Computed values

crystal, space group, functional, cohesive energy [eV per atom], measured
SrMg3SiN4, I41/a, r2SCAN, 4.60, -
blue gold (AuIn2), -, r2SCAN, 3.04, -
CdCl2, R-3m, r2SCAN+rVV10, 2.75, cohesive energy = 2.57 eV per atom (heats of formation)
La5Ge3, P63/mcm, r2SCAN+rVV10, 4.98, -